First-principles data

| formula | case | functional | remark | isotropic ¹¹⁵In hyperfine coupling a [MHz] | axial ¹¹⁵In hyperfine coupling b (A∥ = a + 2b) [MHz] |
|---|---|---|---|---|---|
| bixbyite In₂O₃ | Cd on the In site, charge 0, spin 1/2, on the In site with 6 O at a mean 2.19 Å, about C2 symmetry, nucleus: In with 6 O at 2.14 to 2.23 Å, 4.33 Å from the atom with the most spin, mean of 2 alike | hybrid DFT (HSE06) | the isotropic part lacks core polarization | -32.4 | -0.63 |